DFT results

With SevenNet-0 (machine-learned potential), we obtain for Cr2WMoN4 (Pmm2) (ε_biax = +0.75% in the (001) plane) a strain energy per atom of 2.076 meV per atom and a mean in-plane stress σ∥ (positive = tensile) of 4.725 GPa.
With DFT (LDA), we obtain for tetragonal BaTiO3 (ε_[100] = -1%, uniaxial) a strain energy per atom of 1.071 meV per atom and a uniaxial normal stress (compression negative) of -2.710 GPa.
With DFT-r2SCAN, we obtain for TaTe4 (P4/mcc) (ε_biax = -3.6% in the (001) plane) (remark: doubtful) a strain energy per atom of 27.25 meV per atom.
Calculations on GaN (ε_biax = +0.8% in the (11-20) plane) with Stillinger-Weber (force field) yield a strain energy per atom of 1.767 meV per atom and a mean in-plane stress σ∥ (positive = tensile) of 3.057 GPa.
With PET-OMat-S (machine-learned potential), we obtain for alpha-Ta5Si3 (I4/mcm) (under biaxial strain of +1.6% in the (001) plane, other dimensions fixed) a strain energy per atom of 12.43 meV per atom and a mean in-plane stress σ∥ (positive = tensile) of 7.596 GPa.
Calculations on CdZnTe2 (R3m) (ε_biax = -1.5% in the (0001) plane) with SevenNet-0+D3(BJ) (machine-learned potential) yield a strain energy per atom of 2.875 meV per atom and a mean in-plane stress σ∥ (positive = tensile) of -0.987 GPa.
With SevenNet-0 (machine-learned potential), we obtain for a two-dimensional structure of Mn4Se3Te (uniaxial strain εxx = +0.75%, x ∥ shortest lattice vector) a strain energy per atom of 0.208 meV per atom and an in-plane uniaxial stress (+ tensile, − compressive) of 0.277 N/m.
Calculations on a two-dimensional structure of ZrSeTe (ε_biax = +2% in plane) with DFT-PBE yield a strain energy per atom of 5.998 meV per atom and an average in-plane stress σ2D (+ tensile, − compressive) of 1.146 N/m.
Calculations on Sr2TiSnO6 (Fm-3m) (-1% biaxial strain in the (001) plane) with SevenNet-l3i5 (machine-learned potential) yield a strain energy per atom of 2.560 meV per atom and a mean in-plane stress σ∥ (positive = tensile) of -3.209 GPa.
Calculations on LiCaGa (P-6m2) (ε_biax = -2.4% in the (0001) plane) with PET-OMat-S (machine-learned potential) yield a strain energy per atom of 4.820 meV per atom and a mean in-plane stress σ∥ (positive = tensile) of -1.279 GPa.
Calculations on FeB4 (Pnnm) (+3% biaxial strain in the (010) plane, other dimensions held) with PET-OMAD-S (machine-learned potential) yield a strain energy per atom of 20.45 meV per atom and a mean in-plane stress σ∥ (positive = tensile) of 14.55 GPa.
With PET-OMat-S (machine-learned potential), we obtain for CoNi3B2 (Fmm2) (ε_[001] = +1%, uniaxial) a strain energy per atom of 0.835 meV per atom and a uniaxial normal stress (compression negative) of 3.127 GPa.
With PET-MAD-S 1.6 (machine-learned potential), we obtain for Rb2PbO3 (Cmc21) (under biaxial strain of -3% in the (001) plane, other dimensions fixed) a strain energy per atom of 12.54 meV per atom and a mean in-plane stress σ∥ (positive = tensile) of -3.522 GPa.
With MACE-MPA-0 (machine-learned potential), we obtain for AlBN2 (P-4m2) (ε_biax = -1% in the (110) plane) a strain energy per atom of 1.641 meV per atom and a mean in-plane stress σ∥ (positive = tensile) of -3.307 GPa.
With PET-MAD-S 1.6 (machine-learned potential), we obtain for NbMoN2 (P-3m1) (ε_biax = -2.4% in the (10-10) plane) a strain energy per atom of 22.97 meV per atom and a mean in-plane stress σ∥ (positive = tensile) of -14.66 GPa.
With DFT-PBE, we obtain for SiGeN2O (Cc) (-2% uniaxial strain along [100]) a strain energy per atom of 3.430 meV per atom and a uniaxial normal stress (compression negative) of -3.885 GPa.
With SevenNet-0 (machine-learned potential), we obtain for HfZrGe2O8 (I-4) (ε_biax = -0.75% in the (001) plane) a strain energy per atom of 1.556 meV per atom and a mean in-plane stress σ∥ (positive = tensile) of -3.139 GPa.
With SevenNet-0 (machine-learned potential), we obtain for hexagonal close-packed Ir (under biaxial strain of -3% in the (0001) plane, other dimensions fixed) a strain energy per atom of 63.02 meV per atom and a mean in-plane stress σ∥ (positive = tensile) of -25.58 GPa.
Calculations on K2TaNbO6 (R3m) (-3% biaxial strain in the (11-20) plane) with DFT-r2SCAN (remark: doubtful) yield a strain energy per atom of 26.96 meV per atom.
Calculations on Y2Hf2O7 pyrochlore (ε_[001] = -1%, uniaxial) with DFT-PBE yield a strain energy per atom of 1.132 meV per atom and a uniaxial normal stress (compression negative) of -2.609 GPa.
Calculations on NbW3Se8 (Pmm2) (under biaxial strain of -3% in the (010) plane, other dimensions fixed) with DFT (LDA) yield a strain energy per atom of 30.06 meV per atom and a mean in-plane stress σ∥ (positive = tensile) of -8.650 GPa.
With DFT-PBEsol, we obtain for MgZnO2 (P3m1) (-1.5% uniaxial strain along [0001]) a strain energy per atom of 0.920 meV per atom and a uniaxial normal stress (compression negative) of -1.478 GPa.
With CHGNet 0.3.0 (machine-learned potential), we obtain for orthorhombic NiGe (Pnma) (-1.6% uniaxial strain along [100]) a strain energy per atom of 0.589 meV per atom and a uniaxial normal stress (compression negative) of -0.758 GPa.
Calculations on Mg4ZnCdO6 (Pm) (+0.5% biaxial strain in the (001) plane) with DFT-PBEsol yield a strain energy per atom of 0.509 meV per atom and a mean in-plane stress σ∥ (positive = tensile) of 1.638 GPa.
Calculations on In4AlGa3P6As2 (Pm) (ε_biax = -2.4% in the (001) plane) with DFT-PBE yield a strain energy per atom of 12.73 meV per atom and a mean in-plane stress σ∥ (positive = tensile) of -3.565 GPa.
Calculations on Zn2STe (R3m) (ε_biax = -0.8% in the (0001) plane) with PBE+D3 yield a strain energy per atom of 1.153 meV per atom and a mean in-plane stress σ∥ (positive = tensile) of -0.892 GPa.
Calculations on Pb2Sn4SSe5 (Cm) (-1.5% strain along [001], no Poisson relaxation) with MACE-MPA-0 (machine-learned potential) yield a strain energy per atom of 1.430 meV per atom and a uniaxial normal stress (compression negative) of -1.113 GPa.
Calculations on Ti2GeSi3 (P2/c) (ε_biax = +1% in the (001) plane) with PET-OMAD-S (machine-learned potential) yield a strain energy per atom of 2.384 meV per atom and a mean in-plane stress σ∥ (positive = tensile) of 2.634 GPa.
With PET-OMat-S (machine-learned potential), we obtain for Ta2O5 (Pbam) (+1.12% shear strain between [010] and [100]) a strain energy per atom of 0.167 meV per atom and a τ_shear of 0.244 GPa.
Calculations on Li2TaNbO6 (R-3) (+1% uniaxial strain along [1-100]) with PW91 yield a strain energy per atom of 0.718 meV per atom and a uniaxial normal stress (compression negative) of 2.094 GPa.
Calculations on Ba2ZrTiO6 (P4/mmm) (ε_[110] = +1.6%, uniaxial) with DFT-r2SCAN yield a strain energy per atom of 2.702 meV per atom and a uniaxial normal stress (compression negative) of 4.132 GPa.
Calculations on Fe5Ni2 (C2/m) (+2.4% biaxial strain in the (001) plane) with EAM (force field) yield a strain energy per atom of 11.89 meV per atom and a mean in-plane stress σ∥ (positive = tensile) of 6.662 GPa.